r2SCAN run on Mn₂Ti₃N₅ (space group I4/mmm, #139) finished: net magnetic moment = 0.00 μB/atom
r2SCANh run on Pd₂TiO₆ (space group Cmmm, #65) finished: volume = 10.4 Å³/atom
r2SCAN run on Cu₃Si₃B₂ (space group P1, #1) finished: density = 4.59 g/cm³, energy above competing phases = 118 meV/atom, cohesive energy = 4.69 eV/atom, states at Fermi level = 0.16 per eV per atom
r2SCAN+rVV10 run on TlFeO3 (space group P63/mmc) finished: gain of the lowest order found, collinear or not, over the try's own = 5.4 meV per magnetic atom, gain of a non-collinear order with the crystal held = 14.0 meV per magnetic atom, angle between the nearest spins that lie on no one line = 120 °, gain of a non-collinear order over the lowest collinear one = 5.4 meV per magnetic atom, gain of a non-coplanar order over the lowest flat or collinear one = 0.0 meV per magnetic atom, lead of the lowest order, collinear or not, over parallel spins = 240 meV per magnetic atom
HSE06 run on MnAl₂VSe₅ (space group Cm, #8) finished: computed least direct gap = 1.89 eV
r2SCAN+U run on Lu₂CuNiO₅ (space group Pmc2₁, #26) finished: net magnetic moment = 0.01 μB/atom
r2SCAN+DMFT at 600 K with a fixed double counting, paramagnetic run on RhBi₄ (space group Ia3̄d, #230) finished: paramagnet's gap by DMFT = 0.0 eV, mass enhancement by DMFT = 1.02, electronic heat capacity coefficient γ by DMFT, per formula unit = 3.0 mJ/(mol K²), largest instantaneous local moment along one axis by DMFT = 1.16 μB, paramagnet's largest lasting local moment along one axis by DMFT = 0.03 μB; vs measured: RhBi4 (hexagonal): band gap 0 eV (a metal, no gap)
r2SCAN run on MnTa₅N₃ (space group Cm, #8) finished: density = 14.14 g/cm³, cohesive energy = 7.27 eV/atom, states at Fermi level = 0.34 per eV per atom
r2SCAN run on Cu₂Be₂GeO₅ (space group R3̄m, #166) finished: density = 4.49 g/cm³, energy above competing phases = 381 meV/atom, cohesive energy = 4.87 eV/atom, states at Fermi level = 0.21 per eV per atom
r2SCAN+U run on CoMn2O5 (space group P-1) finished: computed band gap = 1.51 eV
r2SCAN+rVV10 run on Co5Al2Te3 (space group P21/m) (remark: the magnetic order is undecided) finished: net magnetic moment = 0.49 μB/atom
r2SCAN run on NiCu₂ (space group Immm, #71) finished: density = 9.32 g/cm³, energy above competing phases = 44 meV/atom, cohesive energy = 4.10 eV/atom, states at Fermi level = 0.52 per eV per atom
r2SCAN run on Na2HfSiO5 (space group P21/c), no spin finished: density = 4.67 g/cm³, cohesive energy = 5.97 eV/atom
r2SCAN+rVV10 run on Ta₄SnAs₅ (space group C2/m, #12) finished: volume = 18.8 Å³/atom
SCAN run on K₄CaRhNb₄O₁₅ (space group P4/m, #83) finished: density = 4.85 g/cm³, states at Fermi level = 0.03 per eV per atom
r2SCAN+rVV10 run on BiAl₃Te₆ (space group C2, #5) finished: net magnetic moment = 0.00 μB/atom
r2SCAN run on TiAu₆ (space group R3̄, #148) finished: density = 17.01 g/cm³, energy above competing phases = 16 meV/atom, cohesive energy = 3.80 eV/atom, states at Fermi level = 0.38 per eV per atom
r2SCAN+rVV10 run on HfTi₂O₆ (space group Pbcn, #60) finished: formation energy = -3.54 eV/atom
r2SCAN+rVV10 run on Ag₂Ge₂RuS₅ (space group Cc, #9) finished: density = 5.36 g/cm³, energy above competing phases = 133 meV/atom, cohesive energy = 3.92 eV/atom, states at Fermi level = 0.21 per eV per atom
r2SCAN run on YB₃C₃ (space group Pm3̄n, #223) finished: volume = 7.9 Å³/atom
r2SCAN+rVV10 run on Au₂SnMoS₆ (space group P1, #1) finished: formation energy = -0.45 eV/atom
r2SCAN run on Nd₂PdPb (space group I4/mmm, #139) (remark: 4f moments left out; the magnetic order is undecided) finished: largest atomic moment = 0.15 μB, magnetisation = 0.03 T, size of the spin polarisation at Fermi level = 24 %
DFT (r2SCAN) run on lanthanum cuprate (space group Cmce, #64), start: r²SCAN finished: band gap of the r2SCAN run from which G0W0 starts = 0.94 eV
r2SCAN run on V₂Fe₃RuBeSi (space group Pmm2, #25), (112) face, spin-restricted finished: surface energy = 3.18 J/m2